Q: What does r2SCAN give for P on Si's site next to P on Si's site in beta-Si3N4 in P63/m (remark: some electrons of P_Si–P_Si(-4) may be the host's own; P_Si–P_Si(-4) may not be converged)?
A: The metastable ε(3-/4-) − Ev is 4.29 eV.

Task: estimate the HSE06 result for La on Hf's site next to Sr on Hf's site in monoclinic HfO2 in P21/c.
Answer: metastable ε(2-/3-) − Ev 1.34 eV and metastable Ec − ε(2-/3-) 4.35 eV